First-principles data

We ran WC on BaPbAu2As2 (No. 164) and found that its calculated band gap is 0.00 eV.